According to r2SCAN ΔSCF on r2SCAN+rVV10 geometries, a surface O atom (bonded to H and 2 Ti; 1.2 Å below the adsorbate-free surface's top heavy atom) beside intact adsorbed Hf(OMe)4 on (001)-oriented anatase TiO₂ after surface hydroxylation (4.7 × 10¹⁴ terminal OH groups/cm²) (surface concentration Γ = 0.78 nm⁻²) (remark: its lab check passed, but had no case like this; the real surface's full reconstruction is left out) has an E_B(O 1s) (adsorbate-free surface E_vac = 0, calibrated to one experimental line) of 536.84 eV, a XPS chemical shift of O 1s from the substrate component of 1.19 eV, an initial-state contribution to the O 1s core-level shift relative to the substrate peak of 0.02 eV and a final-state (screening) contribution to the O 1s binding energy shift from the substrate line of 1.17 eV.
According to r2SCAN ΔSCF on r2SCAN+rVV10 geometries, an O atom (in a molecule with no bond to the surface; bonded to C; one of 2 alike) of intact adsorbed CoCp(CO)2 on amorphous InGaZnO4 with 6.9 OH per nm² (coverage 0.86 per nm²) (remark: its lab check passed, but had no case like this; one small patch, and a learned potential made the glass; the surface is metastable, as it has a lower form) has an E_B(O 1s) (adsorbate-free surface E_vac = 0, calibrated to one experimental line) of 538.65 eV, a XPS chemical shift of O 1s from the substrate component of 4.10 eV, an initial-state contribution to the O 1s core-level shift relative to the substrate peak of 3.02 eV and a final-state (screening) contribution to the O 1s binding energy shift from the substrate line of 1.08 eV.
According to r2SCAN ΔSCF on r2SCAN+rVV10 geometries, an O atom (bonded to C and Hf, and to Ru of the surface) of intact adsorbed Hf(MeCp)2Me(OMe) on (0001) face of ruthenium with 25% of its hcp hollows filled by oxygen in a 2×2 superstructure (surface concentration Γ = 0.57 nm⁻²) (remark: its lab check passed, but had no case like this; at best metastable, as a reacted form is lower) has a BE(O 1s) relative to the Fermi edge with single-line experimental calibration of 530.66 eV.
At the r2SCAN ΔSCF on r2SCAN+rVV10 geometries level, a surface O atom (bonded to 3 Hf, and to Ti of the adsorbate; 2.7 Å below the adsorbate-free surface's top heavy atom) beside intact adsorbed Ti(OMe)4 on amorphous HfO2 with 6.7 OH per nm² (coverage 0.84 per nm²) (remark: its lab check passed, but had no case like this; one small patch, and a learned potential made the glass; a bond of the surface opens) shows an E_B(O 1s) (adsorbate-free surface E_vac = 0, calibrated to one experimental line) of 535.23 eV, a XPS chemical shift of O 1s from the substrate component of 0.88 eV, an initial-state contribution to the O 1s core-level shift relative to the substrate peak of 0.80 eV and a final-state (screening) contribution to the O 1s binding energy shift from the substrate line of 0.08 eV.
At the PBEsol ΔSCF on r2SCAN+rVV10 geometries level, a surface O atom (bonded to H and Zn, and to In of the adsorbate; donating an H bond to O; 0.5 Å above the adsorbate-free surface's top heavy atom) beside the adsorbed product of the step O-H* + InEt3 → O-InEt2* + C2H6 on (0001)-oriented wurtzite-phase ZnO, surface-hydroxylated to 5.6 bridging OH groups/nm² (surface concentration Γ = 0.92 nm⁻²) (remark: its lab check passed, but had no case like this; the slab has an unscreened polarization field; the slab's own field lowers the top's lines by roughly 0.2 eV against the substrate's; the product may have lower forms) shows an E_B(O 1s) (adsorbate-free surface E_vac = 0, calibrated to one experimental line) of 534.14 eV and a XPS chemical shift of O 1s from the substrate component of 0.62 eV.
At the r2SCAN ΔSCF level, an O atom (bonded to 3 Hf at 2.07 to 2.45 Å and 1 Ti at 2.10 Å; 3.3 Å from the defect's centre; 2.0 Å into the amorphous HfO2 from the electrode's outer plane) at interstitial H (4.0 Å into the amorphous HfO2 from the electrode's outer plane) in a stack of HfO₂/SiO₂ (both amorphous) between (001)-oriented TiN electrodes with O added at an areal density of 1.7 nm⁻² (remark: atoms' shifts narrowly missed their lab check; one small model of the interface; the stack has a lower, rebuilt form; includes a wider rearrangement of the stack; the oxide's binding energies are probably too high) shows an O 1s XPS peak position in binding energy (E_F = 0, calibrated to one measured peak) of 531.04 eV.
At the HSE06 ΔSCF on r2SCAN+rVV10 geometries level, an O atom (bonded to 2 H, and to In of the surface) of intact adsorbed H2O on clean InP(110) surface (surface concentration Γ = 0.68 nm⁻²) (remark: its lab check passed, but had no case like this) shows an E_B(O 1s) (adsorbate-free surface E_vac = 0, calibrated to one experimental line) of 538.27 eV.
At the PBEsol ΔSCF on r2SCAN+rVV10 geometries level, an O atom (bonded to H and C, and to Ga of the surface; donating an H bond to O) of intact adsorbed hexafluoroacetylacetone (enol) on bare β-Ga2O3(010) (coverage 0.73 per nm²) (remark: its lab check passed, but had no case like this; the surface is metastable, as it has a lower form; at best metastable, as a reacted form is lower; a bond of the surface opens) shows an E_B(O 1s) (adsorbate-free surface E_vac = 0, calibrated to one experimental line) of 539.47 eV and a XPS chemical shift of O 1s from the substrate component of 3.05 eV.
At the r2SCAN ΔSCF on r2SCAN+rVV10 geometries level, an O atom (in CH2O2; bonded to H and C) of reacted HCOOH (inserted into a surface Si-Si bond) on (2×1)-reconstructed Si(100) surface with each dimer atom capped by one F (surface concentration Γ = 0.85 nm⁻²) (remark: other products may be lower) shows an E_B(O 1s) (adsorbate-free surface E_vac = 0, calibrated to one experimental line) of 539.33 eV.
According to r2SCAN ΔSCF on r2SCAN+rVV10 geometries, an O atom (in a molecule with no bond to the surface; bonded to P; accepting an H bond from O) of intact adsorbed BuPO3H2 on trimethylsilylated α-cristobalite SiO₂(101) (2.4 OSiMe3/nm², 2.4 OH/nm²) (surface concentration Γ = 0.61 nm⁻²) (remark: its lab check passed, but had no case like this; one of several forms of this termination) has an E_B(O 1s) (adsorbate-free surface E_vac = 0, calibrated to one experimental line) of 535.84 eV, a XPS chemical shift of O 1s from the substrate component of -1.43 eV, an initial-state contribution to the O 1s core-level shift relative to the substrate peak of -1.13 eV and a final-state (screening) contribution to the O 1s binding energy shift from the substrate line of -0.30 eV.
At the r2SCAN ΔSCF on r2SCAN+rVV10 geometries level, a surface O atom (bonded to H and 2 Al, and to Zn of the adsorbate; 0.1 Å above the adsorbate-free surface's top heavy atom) beside the adsorbed product of the step O-H* + O-ZnEt* → (O)2Zn* + C2H6 (earlier: ZnEt2 binds at O-H and loses Et as C2H6) on hydroxylated α-Al₂O₃(0001) (15.3 bridging OH/nm²) (surface concentration Γ = 0.73 nm⁻²) (remark: its lab check passed, but had no case like this; the product may have lower forms) shows an E_B(O 1s) (adsorbate-free surface E_vac = 0, calibrated to one experimental line) of 537.01 eV, a XPS chemical shift of O 1s from the substrate component of 2.77 eV, an initial-state contribution to the O 1s core-level shift relative to the substrate peak of 2.09 eV and a final-state (screening) contribution to the O 1s binding energy shift from the substrate line of 0.68 eV.
At the RPBE ΔSCF on r2SCAN+rVV10 geometries level, an O atom (bonded to C, and to 3 Ta of the surface) of intact adsorbed acetylacetone (enol) on adsorbate-free Ta(110) (surface concentration Γ = 0.81 nm⁻²) (remark: its lab check passed, but had no case like this) shows a BE(O 1s) relative to the Fermi edge with single-line experimental calibration of 531.97 eV.
At the PBEsol ΔSCF on r2SCAN+rVV10 geometries level, a surface O atom (bonded to 3 Cu, and to Si of the adsorbate; 0.2 Å above the adsorbate-free surface's top heavy atom) beside reacted Si2Cl6 (split into Cl4Si2 (on Cu and O) and 2 × Cl (on Cu)) on bare Cu2O(111) (coverage 0.81 per nm²) (remark: its lab check passed, but had no case like this; another termination may be more stable; the surface is metastable, as it has a lower form; other products may be lower) shows an E_B(O 1s) (adsorbate-free surface E_vac = 0, calibrated to one experimental line) of 536.77 eV and a XPS chemical shift of O 1s from the substrate component of 0.77 eV.
According to r2SCAN ΔSCF on r2SCAN+rVV10 geometries, an O atom (bonded to Si and Ti of the surface) of reacted SOCl2 (split into S (on Si and Ti), O (on Si and Ti) and 2 × Cl (on Ti)) on pristine (001) facet of C54-type TiSi₂ (surface concentration Γ = 0.64 nm⁻²) (remark: its lab check passed, but had no case like this; the thin slab distorts; the surface is metastable, as it has a lower form; other products may be lower) has a BE(O 1s) relative to the Fermi edge with single-line experimental calibration of 529.77 eV.
At the r2SCAN ΔSCF on r2SCAN+rVV10 geometries level, an O atom (in C5H7O2; bonded to C, and to 2 Y of the surface) of reacted acetylacetone (enol) (split into C5H7O2 (on Y) and H (on O)) on C-type (bixbyite) Y₂O₃(111) without adsorbates (surface concentration Γ = 0.52 nm⁻²) (remark: its lab check passed, but had no case like this; other products may be lower) shows an E_B(O 1s) (adsorbate-free surface E_vac = 0, calibrated to one experimental line) of 536.61 eV, a XPS chemical shift of O 1s from the substrate component of 2.80 eV, an initial-state contribution to the O 1s core-level shift relative to the substrate peak of 2.07 eV and a final-state (screening) contribution to the O 1s binding energy shift from the substrate line of 0.73 eV.
At the HSE06 ΔSCF on r2SCAN+rVV10 geometries level, a surface O atom (bonded to H and Si, and to Al of the adsorbate; level with the adsorbate-free surface's top heavy atom) beside intact adsorbed AlCl3 on Si₀.₅Ge₀.₅(100) with Si–OH and Ge–H on every dimer, alternating sides along the dimer row (surface concentration Γ = 0.82 nm⁻²) (remark: its lab check passed, but had no case like this; one random arrangement of the alloy) shows an E_B(O 1s) (adsorbate-free surface E_vac = 0, calibrated to one experimental line) of 538.26 eV.
According to PBEsol ΔSCF on r2SCAN+rVV10 geometries, a surface O atom (bonded to H and Ta, and to Ti of the adsorbate; donating an H bond to O; 1.1 Å below the adsorbate-free surface's top heavy atom) beside the adsorbed product of the step O-Ti(OiPr)3* + H2O → O-Ti(OH)(OiPr)2* + iPrOH (earlier: Ti(OiPr)4 binds at O-H and loses OiPr as iPrOH) on amorphous Ta₂O₅ surface at a coverage of 4.7 OH per nm² (surface concentration Γ = 0.79 nm⁻²) (remark: its lab check passed, but had no case like this; one small patch, and a learned potential made the glass; the surface is metastable, as it has a lower form; the product may have lower forms) has an E_B(O 1s) (adsorbate-free surface E_vac = 0, calibrated to one experimental line) of 536.06 eV and a XPS chemical shift of O 1s from the substrate component of 0.72 eV.
At the PBEsol ΔSCF on r2SCAN+rVV10 geometries level, an O atom (in C6H5CoO; bonded to C) of the adsorbed product of the step CoCp(CO)2 → Co(C5H5)(CO)* + CO* on bare Al(111) (coverage 0.91 per nm²) (remark: its lab check passed, but had no case like this; the product may have lower forms) shows a BE(O 1s) relative to the Fermi edge with single-line experimental calibration of 532.47 eV.
At the HSE06 ΔSCF on r2SCAN+rVV10 geometries level, a surface O atom (bonded to 3 In, and to Hf of the adsorbate; 0.2 Å below the adsorbate-free surface's top heavy atom) beside intact adsorbed HfCp(NMe2)3 on C-type (bixbyite) In₂O₃(111) without adsorbates (surface concentration Γ = 0.56 nm⁻²) (remark: its lab check passed, but had no case like this; at best metastable, as a reacted form is lower) shows an E_B(O 1s) (adsorbate-free surface E_vac = 0, calibrated to one experimental line) of 535.07 eV and a XPS chemical shift of O 1s from the substrate component of 0.17 eV.
At the HSE06 ΔSCF on r2SCAN+rVV10 geometries level, an O atom (bonded to C and Al; accepting 2 H bonds from O) of intact adsorbed AlMe2(OiPr) on β-Si₃N₄ (0001) with surface densities of 6.0 nm⁻² for OH and 6.0 nm⁻² for NH (surface concentration Γ = 0.67 nm⁻²) (remark: its lab check passed, but had no case like this; the surface is metastable, as it has a lower form) shows an E_B(O 1s) (adsorbate-free surface E_vac = 0, calibrated to one experimental line) of 536.66 eV.
At the HSE06 ΔSCF on r2SCAN+rVV10 geometries level, an O atom (in C2H3O2; bonded to C, and to Al of the surface) of reacted acetic acid (split into C2H3O2 (on Al) and H (on O)) on AlN(0001) with 75% OH and 25% H₂O on the top-layer Al sites (surface concentration Γ = 1.00 nm⁻²) (remark: its lab check passed, but had no case like this; the slab has an unscreened polarization field; the surface is metastable, as it has a lower form; the slab's own field lowers the top's lines by roughly 0.55 eV against the substrate's; other products may be lower) shows an E_B(O 1s) (adsorbate-free surface E_vac = 0, calibrated to one experimental line) of 537.28 eV.
At the r2SCAN ΔSCF on r2SCAN+rVV10 geometries level, a surface O atom (bonded to 3 Ti, and to C of the adsorbate; 0.1 Å above the adsorbate-free surface's top heavy atom) beside intact adsorbed CF2 on O-terminated TiN(111) (1 ML of O on the sites of the next N layer, with H on one third of the O atoms) (surface concentration Γ = 1.08 nm⁻²) (remark: its lab check passed, but had no case like this; an idealized termination; at best metastable, as a reacted form is lower) shows a BE(O 1s) relative to the Fermi edge with single-line experimental calibration of 532.44 eV.
According to HSE06 ΔSCF on r2SCAN+rVV10 geometries, a surface O atom (bonded to H and 2 La, and to Al of the adsorbate; donating an H bond to O; 0.1 Å above the adsorbate-free surface's top heavy atom) beside the adsorbed product of the step O-H* + AlMe2(OiPr) → O-AlMe(OiPr)* + CH4 on (0001) face of hexagonal-phase La₂O₃ after hydroxylation, with OH at an areal density of 10.0 nm⁻² (surface concentration Γ = 0.83 nm⁻²) (remark: its lab check passed, but had no case like this; one of several forms of this termination; the surface is metastable, as it has a lower form; the product may have lower forms; a little less sure, as it converged slowly) has an E_B(O 1s) (adsorbate-free surface E_vac = 0, calibrated to one experimental line) of 535.14 eV.
At the HSE06 ΔSCF on r2SCAN+rVV10 geometries level, a surface O atom (bonded to H and 2 Sn; level with the adsorbate-free surface's top heavy atom) beside reacted acetylacetone (enol) (split into C5H7O2 (on Sn) and H (on O)) on clean (110) face of SnO₂ in the rutile structure (surface concentration Γ = 0.78 nm⁻²) (remark: its lab check passed, but had no case like this; other products may be lower) shows an E_B(O 1s) (adsorbate-free surface E_vac = 0, calibrated to one experimental line) of 538.60 eV and a XPS chemical shift of O 1s from the substrate component of 1.60 eV.
According to r2SCAN ΔSCF, an O atom (bonded to 4 Al at 1.82 to 2.16 Å; 2.8 Å into the amorphous Al2O3 from the electrode's outer plane) in a stack of Pt(111)/amorphous Al₂O₃/Pt(111) stack (remark: atoms' shifts narrowly missed their lab check; one small model of the interface; the oxide's binding energies are probably too high) has an O 1s XPS peak position in binding energy (E_F = 0, calibrated to one measured peak) of 530.38 eV.
At the r2SCAN ΔSCF on r2SCAN+rVV10 geometries level, an O atom (bonded to 2 O) of intact adsorbed O3 on bare GaN(10-10) (coverage 1.01 per nm²) (remark: its lab check passed, but had no case like this; at best metastable, as a reacted form is lower; less sure, as electrons probably drifted into a level that the hole pulls down) shows an E_B(O 1s) (adsorbate-free surface E_vac = 0, calibrated to one experimental line) of 538.30 eV.
According to PBEsol ΔSCF on r2SCAN geometries, an O atom (bonded to 2 Al at 1.72 to 1.74 Å and 1 La at 2.36 Å; bonded to the added La; 2.8 Å into the amorphous Al2O3 from the electrode's outer plane) at La on Ta's site (0.8 Å outside the electrode's outer plane) in a stack of TaN(001)/a-Al₂O₃/TaN(001) stack with 4.8 extra O atoms per nm² (remark: atoms' shifts narrowly missed their lab check; one small model of the interface; the stack has a lower, rebuilt form; includes a wider rearrangement of the stack; atoms move off their sites; the oxide's binding energies are probably too high) has an O 1s XPS peak position in binding energy (E_F = 0, calibrated to one measured peak) of 531.36 eV.
According to r2SCAN ΔSCF on r2SCAN+rVV10 geometries, a surface O atom (bonded to H and Zr, and to Zr of the adsorbate; 0.2 Å above the adsorbate-free surface's top heavy atom) beside the adsorbed product of the step (O)2Zr(NEtMe)2* + H2O → (O)2Zr(NEtMe)(OH)* + HNEtMe (earlier: Zr(NEtMe)4 binds at O-H and loses NEtMe as HNEtMe, then the grafted group loses NEtMe as HNEtMe to another O-H) on (1̄11)-oriented monoclinic ZrO₂ after surface hydroxylation (4.5 × 10¹⁴ OH/cm² in bridging sites) (surface concentration Γ = 0.75 nm⁻²) (remark: its lab check passed, but had no case like this; the product may have lower forms) has an E_B(O 1s) (adsorbate-free surface E_vac = 0, calibrated to one experimental line) of 536.13 eV, a XPS chemical shift of O 1s from the substrate component of 1.46 eV, an initial-state contribution to the O 1s core-level shift relative to the substrate peak of 0.49 eV and a final-state (screening) contribution to the O 1s binding energy shift from the substrate line of 0.97 eV.
According to r2SCAN ΔSCF, an O atom (bonded to 1 Si at 1.68 Å and 2 Hf at 2.15 to 2.31 Å; bonded to the added Si; 2.1 Å into the monoclinic HfO2(010) from the electrode's outer plane) at Si on Ti's site (0.5 Å outside the electrode's outer plane) in a stack of TiN(001)–monoclinic HfO₂(010)–TiN(001) sandwich structure (remark: atoms' shifts narrowly missed their lab check; one small model of the interface; the stack has a lower, rebuilt form; the oxide's binding energies are probably too high) has an O 1s XPS peak position in binding energy (E_F = 0, calibrated to one measured peak) of 531.40 eV.